Simulation summary

trigonal In4Sb2S9 in P-3c1, trigonal
functional: r2SCAN+rVV10 with independent particles and HSE06's gap, where absorption reaches 1 per μm
remark: by direct transitions alone, 0.10 eV above the indirect gap
photon energy at which the absorption coefficient reaches 1 μm⁻¹: 1.58 eV